DFT results

At the SevenNet-l3i5 (machine-learned potential) level, monoclinic Be2Si2PAs3 (space group C2, #5) shows a lowest zone-center optical phonon frequency (negative if imaginary) of 132.4 1/cm.
According to MACE-MPA-0 (machine-learned potential), tetragonal ScZrTaO6 (space group P42nm, #102) has a lowest zone-center optical phonon frequency (negative if imaginary) of 58.18 1/cm.
At the EAM (force field) level, CoPt3Ni4 (space group C2/m) shows a lowest zone-center optical phonon frequency (negative if imaginary) of 55.45 1/cm.
At the SevenNet-l3i5 (machine-learned potential) level, hexagonal K2NbVS4 (space group P-6m2, #187) shows a lowest zone-center optical phonon frequency (negative if imaginary) of 43.32 1/cm.
At the DFT (r2SCAN) level, LiNbRuPb (space group F-43m) shows a lowest zone-center optical phonon frequency (negative if imaginary) of 154.8 1/cm.
According to DFT-PBEsol, monoclinic Ba2CN2Cl2 (space group C2/m, #12) has a lowest zone-center optical phonon frequency (negative if imaginary) of 67.00 1/cm.
At the DFT-PBEsol level, cubic Mo6RhPd (space group Pm-3, #200) shows a lowest zone-center optical phonon frequency (negative if imaginary) of 110.9 1/cm.
According to rev-vdW-DF2, hexagonal GeC (space group P63/mmc, #194) has a lowest zone-center optical phonon frequency (negative if imaginary) of -25.07 1/cm.
According to MACE-MPA-0 (machine-learned potential), tetragonal Ba2CaRuSe6 (space group I4/m, #87) has a lowest zone-center optical phonon frequency (negative if imaginary) of -70.40 1/cm.
According to DFT (LDA), tetragonal Co2Ir4GaAl (space group P4/mmm, #123) has a lowest zone-center optical phonon frequency (negative if imaginary) of 55.35 1/cm.
At the PET-MAD-S 1.6 (machine-learned potential) level, tetragonal TaV6 (space group I4/mmm, #139) shows a lowest zone-center optical phonon frequency (negative if imaginary) of 57.91 1/cm.
At the PET-OMat-S (machine-learned potential) level, PbHgS2 (space group P4/mmm) shows a lowest zone-center optical phonon frequency (negative if imaginary) of -161.8 1/cm.
At the DFT-PBEsol level, Th2ZrO6 (space group P-3m1) shows a lowest zone-center optical phonon frequency (negative if imaginary) of -69.67 1/cm, an average electronic part of the relative permittivity of 5.261, a directionally averaged long-wavelength refractive index of 2.294 and a birefringence Δn (ne − no) of -0.009.
According to PET-MAD-S 1.6 (machine-learned potential), hexagonal Zn3PdGa3Sn2 (space group P-62m, #189) (remark: doubtful: it relaxed to a cell whose proportions differ from the given one's by over 8%) has a lowest zone-center optical phonon frequency (negative if imaginary) of 32.59 1/cm.
At the PET-OMAD-S (machine-learned potential) level, tetragonal Zn6LaSc (space group P4/mmm, #123) shows a lowest zone-center optical phonon frequency (negative if imaginary) of 20.99 1/cm.
According to rVV10, monoclinic CrTeBr (space group C2/m, #12) has a lowest zone-center optical phonon frequency (negative if imaginary) of 73.27 1/cm.
According to MACE-MPA-0 (machine-learned potential), Al8N3As4Sb (space group P3m1) (remark: doubtful: it relaxed to a cell whose proportions differ from the given one's by over 8%) has a lowest zone-center optical phonon frequency (negative if imaginary) of 34.56 1/cm.
At the SevenNet-l3i5 (machine-learned potential) level, trigonal YGeTaO6 (space group P-31c, #163) shows a lowest zone-center optical phonon frequency (negative if imaginary) of 87.05 1/cm.
According to MACE-MPA-0 (machine-learned potential), tetragonal RhPtCuAl6 (space group P4mm, #99) has a lowest zone-center optical phonon frequency (negative if imaginary) of 72.93 1/cm.
At the optPBE-vdW level, tetragonal S (space group I4/mmm, #139) (P = 2 GPa) shows a lowest zone-center optical phonon frequency (negative if imaginary) of 189.7 1/cm.
According to PET-OMat-S+D3(BJ) (machine-learned potential), tetragonal LiHg2AlSe4 (space group I-4, #82) has a lowest zone-center optical phonon frequency (negative if imaginary) of 25.94 1/cm.
At the MACE-MPA-0 (machine-learned potential) level, tetragonal NaLiTlPO4 (space group I-4, #82) shows a lowest zone-center optical phonon frequency (negative if imaginary) of 72.72 1/cm.
At the PET-MAD-S 1.6 (machine-learned potential) level, TaVSi2 (space group R-3m) shows a lowest zone-center optical phonon frequency (negative if imaginary) of 156.2 1/cm.
According to DFT-PBEsol, orthorhombic MnRhNiIn (space group Pmmm, #47) has a lowest zone-center optical phonon frequency (negative if imaginary) of 114.4 1/cm.
At the AM05 level, rhombohedral Au5In (space group R32, #155) shows a lowest zone-center optical phonon frequency (negative if imaginary) of 48.45 1/cm.
At the PET-OMAD-S (machine-learned potential) level, tetragonal Hg2GeTe4 (space group I-42m, #121) shows a lowest zone-center optical phonon frequency (negative if imaginary) of 32.78 1/cm.
At the DFT-PBEsol level, orthorhombic Sc3Hf2TaRu6 (space group Cmmm, #65) shows a lowest zone-center optical phonon frequency (negative if imaginary) of 104.1 1/cm.
According to DFT (LDA), hexagonal LiTaO2 (space group P63/mmc, #194) has a lowest zone-center optical phonon frequency (negative if imaginary) of 55.53 1/cm.
At the PET-OMat-S (machine-learned potential) level, Sc2TeS (space group R-3m) shows a lowest zone-center optical phonon frequency (negative if imaginary) of 125.7 1/cm.
According to PET-OMat-S (machine-learned potential), trigonal AgCoCu2Al6 (space group P3m1, #156) has a lowest zone-center optical phonon frequency (negative if imaginary) of 74.40 1/cm.
At the DFT-PBEsol level, rhombohedral InGaMgSe4 (space group R3m, #160) shows a lowest zone-center optical phonon frequency (negative if imaginary) of 30.99 1/cm.
At the DFT (LDA) level, hexagonal Cs2NaBi (space group P63/mmc, #194) shows a lowest zone-center optical phonon frequency (negative if imaginary) of 29.86 1/cm.